Calculated properties

Task: estimate the r²SCAN+rVV10 result for a surface Zn atom (bonded to 3 O, and to S of the adsorbate; 1.5 Å below the adsorbate-free surface's top heavy atom; one of 2 alike) beside reacted H2S (split into SH (on Zn) and H (on O)) on bare amorphous InGaZnO4 (coverage 0.86 per nm²) (remark: one small patch, and a learned potential made the glass; other products may be lower).
Answer: smallest bond length d(Zn–O) 1.90 angstrom, longest Zn–O bond length 2.06 angstrom and interatomic distance of the Zn-S bond (substrate to adsorbate) 2.33 angstrom

Task: estimate the r²SCAN+rVV10 result for a surface Zn atom (bonded to 2 O, and to 2 Cl of the adsorbate; 0.2 Å above the adsorbate-free surface's top heavy atom) beside the adsorbed product of the step MoO2Cl* → MoO2* + Cl* (earlier: MoO2Cl2 dissociates at its bond to Cl) on ZnO(10-10) (wurtzite, clean surface) (surface coverage 0.75 nm⁻²) (remark: the product may have lower forms).
Answer: smallest bond length d(Zn–O) 1.95 angstrom, longest Zn–O bond length 1.96 angstrom, minimum Zn–Cl bond distance to the adsorbed species 2.33 angstrom and longest Zn–Cl bond length to the adsorbate 2.62 angstrom